First-principles data

Calculations on a substitutional magnesium impurity at the titanium site in orthorhombic CuNi₂Ti (space group Pmmn) (on 1 of 8 sublattice sites) with r2SCAN+SOC (remark: doubtful: it includes the strain energy of another functional's geometry) yield a ΔE_sub of 1.36 eV.
With DFT-r2SCAN, we obtain for a substitutional sulfur impurity at the fluorine site in cubic CsF₃Sr (space group Pm-3m) (on 1 of 21 sublattice sites) a ΔE_sub of 5.44 eV.
With DFT-HSE06, we obtain for a substitutional oxygen impurity at the fluorine site in rhombohedral CaF₆Ni (space group R-3) (on 1 of 24 sublattice sites) a ΔE_sub of 3.10 eV.
With DFT-r2SCAN, we obtain for a substitutional gallium impurity at the aluminum site (next to 2 Co and 6 Ru) in orthorhombic Al₃CoRu₂ (space group Fmmm) (on 1 of 12 sublattice sites) a ΔE_sub of 0.74 eV.
With DFT-r2SCAN, we obtain for a substitutional vanadium impurity at the cobalt site in hexagonal Co₃Si (space group P6₃/mmc) (on 1 of 18 sublattice sites) a ΔE_sub of -0.79 eV.
Calculations on Mo substituting for Cu in Cu3N (space group Pm-3m) (1 in 24) with DFT-r2SCAN yield a ΔE_sub of 2.14 eV.
With DFT (LDA), we obtain for a substitutional bismuth impurity at the sulfur site in beta-HgS (on 1 of 16 sublattice sites) (remark: doubtful: it includes the strain energy of another functional's geometry) a ΔE_sub of 1.81 eV.
With DFT-PBEsol, we obtain for a substitutional tin impurity at the phosphorus site (site 4 of 4) in triclinic P₄RuSi₄ (space group P1) (on 1 of 24 sublattice sites) a ΔE_sub of 2.71 eV.
Calculations on a substitutional lutetium impurity at the scandium site (site 3 of 3) in rhombohedral In₂N₇Sc₃Y₂ (space group R3m) (on 1 of 9 sublattice sites) with r2SCAN+SOC (remark: doubtful: it includes the strain energy of another functional's geometry) yield a ΔE_sub of 0.11 eV.
Calculations on In substituting for Cd in Cu2CdO4 (space group I41/a) (1 in 4) with PET-OMAD-S+D3(BJ) (machine-learned potential) yield a ΔE_sub of -1.96 eV.
With PET-OMat-S (machine-learned potential), we obtain for Ni substituting for Cu in CuHg2InS4 (space group Pmn21) (1 in 4) a ΔE_sub of 0.58 eV.
With DFT-HSE06, we obtain for a substitutional indium impurity at the germanium site (site 2 of 2) in rhombohedral Bi₂Ge₂Te₅ (space group R3m) (on 1 of 8 sublattice sites) (remark: doubtful: it includes the strain energy of another functional's geometry) a ΔE_sub of -0.32 eV.
Calculations on Cd substituting for Au in FrKAu4P2 (space group I-4m2) (1 in 16) with DFT-HSE06 (remark: doubtful: it includes the strain energy of another functional's geometry) yield a ΔE_sub of 1.36 eV.
With r2SCAN+SOC, we obtain for a substitutional cadmium impurity at the indium site (site 2 of 2) in tetragonal AgIn₃Ti₁₂ (space group P4/mmm) (on 1 of 6 sublattice sites) (remark: doubtful: it includes the strain energy of another functional's geometry) a ΔE_sub of 0.80 eV.
With DFT-PBEsol, we obtain for a substitutional yttrium impurity at the lanthanum site in hexagonal AuLa₂Si₂Zn (space group P-6m2) (on 1 of 8 sublattice sites) a ΔE_sub of 0.01 eV.
Calculations on a substitutional indium impurity at the cadmium site (site 1 of 4) in rhombohedral Cd₄Te₇Zn₃ (space group R3m) (on 1 of 12 sublattice sites) with DFT-r2SCAN (remark: doubtful) yield a ΔE_sub of 1.08 eV.
Calculations on a substitutional iron impurity at the gold site in cubic AuNi₄S₈ (space group F-43m) (on 1 of 4 sublattice sites) with r2SCAN+rVV10 yield a ΔE_sub of -1.19 eV.
With DFT (LDA), we obtain for a substitutional iron impurity at the rhodium site in cubic BiInRh (space group F-43m) (on 1 of 8 sublattice sites) (remark: doubtful: it includes the strain energy of another functional's geometry) a ΔE_sub of 1.70 eV.
With DFT-HSE06, we obtain for a substitutional nitrogen impurity at the oxygen site (site 7 of 9) in monoclinic LuO₃Y (space group Cm) (on 1 of 18 sublattice sites) a ΔE_sub of 5.94 eV.
With DFT-HSE06, we obtain for a substitutional arsenic impurity at the germanium site in monoclinic GeSc (space group C2/c) (on 1 of 14 sublattice sites) (remark: doubtful: it includes the strain energy of another functional's geometry) a ΔE_sub of -0.53 eV.
Calculations on a substitutional mercury impurity at the thallium site in monoclinic InNa₂S₄Tl (space group P2/m) (on 1 of 4 sublattice sites) with DFT-HSE06 yield a ΔE_sub of 1.20 eV.
With DFT-HSE06, we obtain for a substitutional yttrium impurity at the zirconium site in monoclinic K₂Li₂Te₄Zr (space group C2) (on 1 of 4 sublattice sites) a ΔE_sub of 0.47 eV.
Calculations on Ge substituting for Al (next to 6 Al and 6 Ta) in TiTa5Al2C4 (space group P3m1) (1 in 8) with GAM (remark: doubtful: it includes the strain energy of another functional's geometry) yield a ΔE_sub of 0.31 eV.
With DFT-PBEsol, we obtain for a substitutional phosphorus impurity at the tellurium site (site 1 of 2) in triclinic ordered Sc₃AsTe₁.₅Se₀.₅ (space group P-1) (on 1 of 9 sublattice sites) a ΔE_sub of -0.63 eV.
With PET-OMat-S (machine-learned potential), we obtain for a substitutional antimony impurity at the selenium site (site 2 of 3) in triclinic In₂SSe₃Zn (space group P1) (on 1 of 15 sublattice sites) a ΔE_sub of 1.82 eV.
Calculations on a substitutional scandium impurity at the niobium site in tetragonal InNbPt₆ (space group P4/mmm) (on 1 of 4 sublattice sites) with DFT-HSE06 yield a ΔE_sub of -1.70 eV.
With DFT (LDA), we obtain for a substitutional aluminum impurity at the germanium site in tetragonal As₂GeZn (space group P-4m2) (on 1 of 8 sublattice sites) (remark: doubtful: it includes the strain energy of another functional's geometry) a ΔE_sub of -0.61 eV.
With DFT-HSE06, we obtain for a substitutional indium impurity at the gallium site (3-fold site) in tetragonal FeGa₃ (space group P4₂/mnm) (on 1 of 24 sublattice sites) a ΔE_sub of 0.64 eV.
Calculations on a substitutional cobalt impurity at the nickel site in cubic AgInNi₄ (space group F-43m) (on 1 of 16 sublattice sites) with DFT-HSE06 (remark: doubtful: it includes the strain energy of another functional's geometry) yield a ΔE_sub of -2.79 eV.
With DFT-HSE06, we obtain for a substitutional palladium impurity at the tantalum site in tetragonal SiTa₂ (space group I4/mcm) (on 1 of 16 sublattice sites) a ΔE_sub of 0.72 eV.
With DFT-PBEsol, we obtain for Ba substituting for K in KPbF2Br (space group C2/c) (1 in 6) a ΔE_sub of -0.38 eV.
With rMS-RPBEl, we obtain for Pt substituting for Ni (12-fold site) in CeNi9Si2 (space group I41/amd) (1 in 18) (remark: doubtful: it includes the strain energy of another functional's geometry) a ΔE_sub of -0.68 eV.